First-principles data

Crystal, Functional, Ideal work of separation (W_sep) [J/m²], Shortest film–substrate distance [Å], ΔΦ (Zr2InN relative to Ni2Si) [eV]
P63/mmc Zr2InN(0001) on Pnma Ni2Si(001), r²SCAN+rVV10, 4.74, 2.47, -0.09